Simulation summary

Q: What does GGA-PBEsol give for the [011] step on the (100) surface of cubic Rh (space group Fm-3m, cubic) (Rh atom coordinated by 7 atoms within 3.20 Å, non-reconstructed (7 -1 1) vicinal with single-height steps separating terraces of width 9.3 Å)?
A: The outward displacement from the bulk position normal to the vicinal surface is -0.14 angstrom, the mean bond strain with respect to the bulk crystal is -1.9 % and the centre of the occupied d band (εd − EF) is -2.30 eV.

Q: What does PBE0-D3(BJ)/SMD//B3LYP-D4 give for OH⁻-mediated Si–O bond scission in the SiO₂ model cluster Si(OH)₃-OSi(OH)₃ in water (6 additional explicit water molecules, 1 M etchant, associative mechanism) (remark: this method missed its lab check; the change with temperature is unreliable)?
A: The log10 of the Eyring rate constant per bond (s⁻¹) at 80 °C and 1 M etchant is 3.0.

Q: What does rev-vdW-DF2 give for Al(N(CH3)2)(acac) adsorbed on Al-terminated RuAl(100) (acac: acetylacetonate)?
A: The Al-O bond length of the adsorbed species is 1.85 angstrom, the longest C-O bond length in the adsorbate is 1.50 angstrom, the Al-N bond length of the adsorbed species is 1.93 angstrom and the C-N bond length of the adsorbed species is 1.48 angstrom.

Task: estimate the HSE result for a Si dangling bond (backed by three Si, a centre of the Pb family) near the interface of nitrided SiO2 on Si(110) (1.0 Å into the Si from interface 2) (remark: one site in one model).
Answer: net magnetic moment (spin only) in charge state +1 0.00 μB, Si–Si bond length, the shortest bond of the Si atom, in charge state +1 2.315 angstrom and net atomic charge on the Si atom from IAO population analysis, charge state +1 0.13 e

Task: estimate the DLPNO-CCSD(T)/CBS//B3LYP-D4 plus ωB97M-V/SMD solvation result for HO₂⁻-mediated Ge–H bond oxidation of the SiGe model cluster GeH(SiH₃)(OH)–H in aqueous solution (microsolvated by 3 additional H2O, c(etchant) = 1 mol/L, oxidation in multiple steps) (remark: this method missed its lab check).
Answer: Gibbs energy change ΔG for forming the prereaction complex from the separated reactants at 25 °C 12.1 kJ/mol, Gibbs free energy change for forming the intermediate adduct from the separated reactants at 25 °C 25.1 kJ/mol, G_rel of TS2 (H–O formation, Ge–H and O–O scission, 25 °C, zero at isolated reactants) 107.1 kJ/mol and Gibbs energy ΔG of the post-reactive complex relative to the reactants at infinite separation (25 °C) -375.7 kJ/mol

Task: estimate the LAK with a full core hole on r²SCAN geometries result for the mean spectrum of 8 random O atoms in amorphous InGaZnO4 (defect-free, quenched sample 5, 1 eV broadening, energy scale calibrated to ZnO's measured peak) (remark: such values missed their lab check; a learned potential made the glass).
Answer: leading-edge position of the O K-edge XAS at σ_abs = 0.25 Mb 532.10 eV, centre of gravity of the oxygen K-edge X-ray absorption spectrum over 528–548 eV 538.48 eV, position of the 1st of 2 absorption peaks at the O K edge 534.5 eV and E_peak (O K-edge XAS, 2nd of 2 peaks) 538.1 eV

Q: What does r²SCAN give for a complex of hafnium substituting for aluminum and a missing aluminum atom (Hf(Al)–v(Al)) in wurtzite AlN (space group P6₃mc, hexagonal) (lowest-energy structure taken separately for each charge) (remark: not checked against measurements)?
A: The transition level ε(1−/0) measured from the VBM is 1.46 eV, the rate of change with pressure of ET − EV for the (0/-1) level is -1 meV/GPa and the d[EC − ε(0/-1)]/dP is 43 meV/GPa.

Q: What does r²SCAN give for polar orthorhombic (Pca21) HfO2 with La on 6.25% of the cation sites, Al on 6.25% of the cation sites and compensating vacancies on 3.12% of the O sites (stress-free, one quasi-random Hf28La2Al2O62 cell, lowest unconstrained path found for polarization reversal in 32 formula units) (remark: not checked against measurements; the polar phase is strongly distorted; the path passes a structure below both polar states)?
A: The switching barrier Eb is 9.9 meV per formula unit.